the gas-phase reaction GeMe3(NEt2) → GeMe2(NEt2) + Me by a collision-limit estimate on CCSD(T)//PBE0-D3(BJ) (remark: not checked against measurements) -> log10 of an upper bound on the high-pressure rate constant in s⁻¹ (200 °C) -17.2, log10 of an upper bound on the high-pressure rate constant in s⁻¹ (300 °C) -11.0, log10 of an upper bound on the high-pressure rate constant in s⁻¹ (400 °C) -6.6
the gas-phase reaction AsMe2(OH) → AsMe2 + OH by a collision-limit estimate on ωB97M(2)//PBE0-D3(BJ) (remark: not checked against measurements) -> log10 of an upper bound on the high-pressure rate constant in s⁻¹ (200 °C) -21.8, log10 of an upper bound on the high-pressure rate constant in s⁻¹ (300 °C) -14.9, log10 of an upper bound on the high-pressure rate constant in s⁻¹ (400 °C) -10.1
gas-phase reaction ZnMe(Me-amd) → Zn(Me-amd) + Me, Me-amd: N,N'-dimethylacetamidinato by a collision-limit estimate on PBE0-D3(BJ) (remark: not checked against measurements) -> log10 of an upper bound on the high-pressure rate constant in s⁻¹ (200 °C) -15.3, log10 of an upper bound on the high-pressure rate constant in s⁻¹ (300 °C) -9.5, log10 of an upper bound on the high-pressure rate constant in s⁻¹ (400 °C) -5.4
gas-phase reaction Si(NMe2)3(OSiH3) → Si(NMe2)3 + OSiH3 by a collision-limit estimate on r2SCAN-D4//PBE0-D3(BJ) (remark: not checked against measurements) -> log10 of an upper bound on the high-pressure rate constant in s⁻¹ (200 °C) -40.9, log10 of an upper bound on the high-pressure rate constant in s⁻¹ (300 °C) -30.3, log10 of an upper bound on the high-pressure rate constant in s⁻¹ (400 °C) -22.9